CeB$_2$C in No. 166
functional: DFT (r2SCAN)
net magnetic moment μ: 0.00 Bohr magnetons per atom